1. BaSrZnMoO6 [R-3m, no. 166], (2+2) SL: DFT (LDA) calculated density 6.476 g cm⁻³, average distance from each atom to its closest neighbor 2.092 Å, unit cell dimension a 5.595 Å, unit-cell parameter c 27.37 Å, Sr–neighbour distance averaged over the 12 closest atoms 2.785 Å, Ba–neighbour distance averaged over the 12 closest atoms 2.809 Å
2. Hg2TeSe [P3m1, no. 156], (1+1) SL: DFT-r2SCAN calculated density 7.726 g cm⁻³, average distance from each atom to its closest neighbor 2.726 Å, unit cell dimension a 4.515 Å, unit-cell parameter c 7.398 Å, Se–neighbour distance averaged over the 4 closest atoms 2.720 Å, Te–neighbour distance averaged over the 4 closest atoms 2.820 Å